{"formula": "Cd2MgSTe2", "sg": "I-4m2", "xc": "DFT-LDA", "ΔHf [eV/atom]": -0.58}